Simulation summary

| Formula | System | Theory | Remark | Segregation energy from a substitutional site in bulk NiAl (negative if bound) [eV] |
|---|---|---|---|---|
| P on an Al site at the Σ7 (321)[-111] symmetric tilt grain boundary of CsCl-structured NiAl | Al substitutional site, 0.5 Å off the boundary plane, 1 solute/0.92 nm² | DFT (r2SCAN) | not checked against measurements | -0.61 |